[HSE06 on r2SCAN+rVV10 geometries] zinc blende GaN with Cr on 16.7% of the cation sites, stress-free, one quasi-random Ga40Cr8N48 cell (remark: this method missed its lab check; a structure has almost no gap, so the k-mesh may be too coarse): computed band gap (counting any defect levels) = 1.28 eV
[r2SCAN on r2SCAN+rVV10 geometries] hydroxylated (0001) surface of hexagonal La2O3 with 10.0 OH groups per nm², surface O atom (bonded to 4 La; 3.4 Å below the adsorbate-free surface's top heavy atom) beside reacted ClF3 (split into ClF2 (on La) and F (on La)), coverage 0.83 per nm² (remark: one of several forms of this termination; the surface is metastable, as it has a lower form; other products may be lower; a little less sure, as it converged slowly): Bader charge of O (with the core hole, counting its charge) = -0.85 e
[harmonic transition-state theory on r2SCAN+rVV10//rev-vdW-DF2] the reaction ScCp3* → ScCp2* + (Cp)* on Al/Sc-terminated Al3Sc(111) precovered with 6.9 CH3 per nm², 2.03 nm² cell (remark: the same calculation in rev-vdW-DF2 missed its lab check on clean surfaces' barriers; the surface itself rearranges; the layer rearranges into a higher form than its reference, and a lower one may exist; only an estimate, as no saddle converged; may be too fast, as any rise to the separated fragments isn't counted): log10 of the forward rate constant in s⁻¹ (200 °C) = 2.2, log10 of the forward rate constant in s⁻¹ (300 °C) = 3.8, log10 of the forward rate constant in s⁻¹ (400 °C) = 5.0
[harmonic transition-state theory on rev-vdW-DF2] reaction between adsorbed acetylacetonate and adsorbed atomic oxygen forming CH3C(O)CHC(CH2)O* and OH* on Rh(100), acac: acetylacetonate (remark: this method missed its lab check on barriers): log10 of the forward rate constant in s⁻¹ (200 °C, per site at unit coverages) = 4.3, log10 of the forward rate constant in s⁻¹ (300 °C, per site at unit coverages) = 5.6, log10 of the forward rate constant in s⁻¹ (400 °C, per site at unit coverages) = 6.6, log10 of the backward rate constant in s⁻¹ (300 °C, per site at unit coverages) = 3.1